DFT results

Task: estimate the r2SCAN-D4//ωB97X-D3(BJ) result for the dissociation of an isolated WCl(OH) molecule into W(OH) and Cl⁻ upon capture of a free electron (remark: not checked against measurements; a ground state's spin is unsure).
Answer: thermochemical threshold at 0 K 1.29 eV

Task: estimate the B2GP-PLYP-D3(BJ)//ωB97X-D3(BJ) result for the appearance of Cl⁺ from gaseous SbO2Cl under electron impact (co-products: SbO2 + 2 e⁻) (remark: not checked against measurements).
Answer: thermochemical threshold at 0 K 15.49 eV

Q: What does ωB97M-V//ωB97X-D3(BJ) give for the dissociation of an isolated HCO molecule into CO and H⁻ upon capture of a free electron (remark: not checked against measurements)?
A: The thermochemical threshold at 0 K is -0.15 eV.

Q: What does ωB97M-V//ωB97X-D3(BJ) give for the dissociation of an isolated SiClI2 molecule into SiI2 and Cl⁻ upon capture of a free electron (remark: not checked against measurements)?
A: The thermochemical threshold at 0 K is -0.71 eV.

Q: What does ωB97M-V//ωB97X-D3(BJ) give for the gas-phase dissociative electron attachment e⁻ + InMe2(NiPr2) → InMe(NiPr2) + CH3⁻ (remark: not checked against measurements)?
A: The thermochemical threshold at 0 K is 2.72 eV.

Task: estimate the CCSD(T)//ωB97X-D3(BJ) result for the gas-phase ion-pair formation e⁻ + Se(vinyl)Cl → Se(vinyl)⁺ (rearranged) + Cl⁻ + e⁻ (remark: not checked against measurements; a ground state's spin is unsure).
Answer: thermochemical threshold at 0 K 7.44 eV

Q: What does B2GP-PLYP-D3(BJ)//ωB97X-D3(BJ) give for the gas-phase dissociative electron attachment e⁻ + Mo(OMe)4 → Mo(OMe)3 + OCH3⁻ (remark: not checked against measurements; a ground state's spin is unsure)?
A: The thermochemical threshold at 0 K is 1.82 eV.

Q: What does PBE0-D3(BJ)//ωB97X-D3(BJ) give for the gas-phase dissociative electron attachment e⁻ + B(OMe)3 → B(OMe)2⁻ + OCH3 (remark: not checked against measurements)?
A: The thermochemical threshold at 0 K is 5.17 eV.